1. CaB2SeO6 in P32, spin polarisation off: r2SCAN meta-GGA volume 12 Å³ per atom
2. Na2FeMoO4 in P2/m: r2SCAN+U shear modulus 71 GPa, Young's modulus 177 GPa
3. Mg11Ti4O16 in C2: r2SCAN+U formation energy -3.0 eV per atom
4. ordered chalcopyrite ZnSnP2, gap: G0W0, wavelength: 589, thickness: 500: r2SCAN meta-GGA computed Kane energy of the transition across the least direct gap 12.56 eV
5. CuNi3O4 in Cmmm: r2SCAN+U (remark: the magnetic order is undecided) net magnetic moment 0.0 μB per atom
6. TiPd3Si3 in Cmcm: PET-MAD, harmonic, on a structure that the potential relaxed and DFT didn't lowest optical phonon at Γ (negative if imaginary) by a learned potential 86 cm⁻¹, highest phonon at Γ without the LO shift by a learned potential 504 cm⁻¹, lowest phonon among the waves that double the cell (negative if imaginary) by a learned potential 50 cm⁻¹, most imaginary phonon (negative, or 0 if there is none) by a learned potential 0 cm⁻¹, top of the phonon spectrum by a learned potential 504 cm⁻¹, mean phonon frequency by a learned potential 214 cm⁻¹
7. CoPdGe in P-62m: r2SCAN meta-GGA volume 14 Å³ per atom
8. Y6ZnGe2S14(10-11) surface in P3: r2SCAN meta-GGA (remark: may be polar) surface energy 0.7 J/m²
9. NiPd2F6 in Pbcn: r2SCAN+U net magnetic moment 0.0 μB per atom
10. RbNaRuO4 in P-6c2: r2SCAN meta-GGA net magnetic moment 0.0 μB per atom
11. In2TiF6 in C2/m: r2SCAN+U net magnetic moment 0.0 μB per atom
12. Au2Sc2SnS4 in Pm: r2SCAN+rVV10 density 6.22 g/cm³, energy above competing phases 69 meV/atom, cohesive energy 4.81 eV/atom, states at Fermi level 0.08 per eV per atom